| compound | space group | method | V/N [Å³/atom] |
|---|---|---|---|
| La4N2Se3 | C2/c, No. 15 | r2SCAN+rVV10 | 25 |
| KLi2PS4 | I-42m, No. 121 | r2SCAN+rVV10 | 21 |
| Li4CuAgGe2 | I-42d | r2SCAN+rVV10 | 14 |
| AsBiHg | P3m1, No. 156 | r²SCAN | 29 |
| SbSnTe3 | R-3, No. 148 | r2SCAN+rVV10 | 35 |
| SrMg9Ag2 | I41/amd | r²SCAN | 23 |
| Ge7PdTe16 | I-4, No. 82 | r2SCAN+rVV10 | 32 |
| Ge6Mn5Na3O20 | P-1, No. 2 | r2SCAN+U | 12 |
| Co6AlGe | Fm-3m | r²SCAN | 12 |
| Hf3ZrN2 | C2/m | r²SCAN | 16 |
| Pt9Ag17Hg | R3m | r²SCAN | 16 |
| Fe3Ir | Fm-3m, No. 225 | r²SCAN | 13 |
| NaV4O8 | I4/m | r²SCAN | 11 |
| Al2Te3 | Cc | r2SCAN+rVV10 | 32 |
| Ag12MgZn6 | R-3, No. 148 | r²SCAN | 16 |
| MnTe26Zr27 | P-6m2, No. 187 | r²SCAN | 24 |